DFT results

## cubic perovskite BaNbO$_3$, Zn substitutional on Nb, 1-in-8 replacement
r²SCAN results
substitution energy: 1.80 eV

## Hf$_3$ZrIr$_4$Ni$_4$ (space group Cm)
PET-OMat-S (machine-learned potential) results
atomic volume: 15.9 Å^3/atom

## discandium trisulfide(10$\bar{1}$0) (space group R$\bar{3}$c), film thickness 5.5 Å
EV93 results
EA: 4.36 eV

## HgBa$_2$CuO$_4$ (space group P4/mmm), neutral missing Hg atom, 32-atom supercell, elemental reference states
r²SCAN results
E$_{form}$: 1.64 eV

## Mn$_2$Co$_{21}$B$_6$ (space group Fm$\bar{3}$m), Ga substitutional on B, 1-in-6 replacement
r²SCAN results
lattice parameter a: 10.58 Å
mean dopant-site bond length (CN = 8): 2.286 Å
ΔV/V (per-atom volumes): 5.018 %

## Ti$_3$V (space group Cmcm)
WC results
computed VBM–CBM gap: 0.00 eV

## Sc2IrAg (space group Fm-3m), (110) surface, 4.6 Å film
r²SCAN results
electron work function: 3.47 eV

## Ir$_2$Rh$_3$Pt$_2$ (space group C2/m)
HSE12s results
computed VBM–CBM gap: 0.00 eV

## MnFeSi2 (space group P4/mmm)
HSE12 results
remark: doubtful: a missing or small moment may come from starting with too little spin, or none
average DOS within approximately ±0.4 eV of the Fermi level: 0.439 states/eV per atom

## W$_3$VS$_4$Te$_4$ (space group P3m1), As substitutional on Te (site 2 of 4), 1-in-16 replacement
LDA results
average DOS within approximately ±0.4 eV of the Fermi level: 0.282 states/eV per atom
electron spin polarization in an energy window around E$_F$: -6.76 %
net spin magnetic moment per cell: 3.389 μ_B
maximum site-projected spin moment: 0.679 μ_B

## YScTe (space group P4/nmm), neutral Sc antisite on the Y site, 24-atom supercell
GGA-PBEsol results
average DOS within approximately ±0.4 eV of the Fermi level: 0.852 states/eV per atom

## Ca$_2$Au$_2$Al, slab cut parallel to the (100) plane, about 15 Å thick, orientation given in the ordered crystal's axes, with mercury in place of the outermost gold
HSE results
average DOS within approximately ±0.2 eV of the Fermi level: 0.433 states/eV per atom